DFT results

Within r2SCAN, TbAuCu4 (space group F-43m, No. 216) is found to have a mean density of states in a window of roughly ±0.2 eV centred on EF of 1.373 states/eV per atom and a spin polarization near the Fermi level of -67.68 %. Within PET-OMat-S (machine-learned potential), a two-dimensional (2D) nanosheet of SnMgSSe (biaxially strained in plane by +0.75%) is found to have a frequency of the lowest Γ-point optical mode (negative values denote imaginary frequencies) of 30.13 1/cm. Within r2SCAN, chalcopyrite cadmium tin phosphide (+3% (001) biaxial strain) is found to have an average volume per atom of 26.1 Å3/atom. Within HSE06, B4P3As (space group Amm2, No. 38) is found to have a calculated lowest direct bandgap of 1.982 eV.